DFT results

Task: estimate the PBE0-D3(BJ) on r²SCAN+rVV10 geometries result for the reaction Si-N + H2 → Si-H + H-N of one molecule with one Si-N bond in a-Si3N4 (at one 1.74 Å bond picked as typical, with the attacked Si bonded to 4 N, and the leaving N to 3 Si at angles of 93° and 145° to the bond) (remark: a learned potential made the glass; the attacked bond doesn't fully break).
Answer: calculated gap of the cell at Γ (at the transition state) 5.17 eV and calculated gap of the cell at Γ (in the product) 5.25 eV

Q: What does ωB97M-V//PBE0-D3(BJ) give for the gas-phase reaction SiCl3(NMe2) → SiCl2(NMe2) + Cl?
A: The bond dissociation enthalpy at 298 K is 468.8 kJ/mol, the Gibbs energy of reaction at 298 K and 1 bar is 427 kJ/mol, the Gibbs energy of reaction at 500 K and 1 bar is 397 kJ/mol and the Gibbs energy of reaction at 700 K and 1 bar is 368 kJ/mol.

Q: What does HSE06 hybrid DFT give for Hf0.5Zr0.5O2:La (Pca2₁, 6.25% cation-site substitution, 1.56% of O sites vacant for charge balance) (stress-free, one quasi-random Hf15Zr15La2O63 cell) (remark: not checked against measurements)?
A: The calculated band gap (counting any defect levels) is 5.06 eV.

Task: estimate the RPBE-D3//r²SCAN+rVV10 result for adsorbed SnCl4 on a fluorinated α-Al2O3 (0001) surface carrying 15.3 bridging F atoms per nm² (coverage 0.73 per nm², intact) (remark: not checked against measurements).
Answer: adsorption energy (negative if bound) -0.36 eV